ZrSiO4 (space group I41/amd), Re on Si's site; HSE; closest rhenium–oxygen distance, charge state -5 1.97 angstrom; distance of the Re atom from the lattice site, charge -5 0.59 angstrom